First-principles data

Q: What does r2SCAN0 give for gadolinium scandium sulfide (GdScS3) (Pnma, orthorhombic)?
A: The spin moment of Gd is 7.01 μB.

Q: What does HSEsol give for layered LiCoO2 (R-3m) (remark: the highest of several in any direction)?
A: The LO phonon at Γ is 754 cm⁻¹.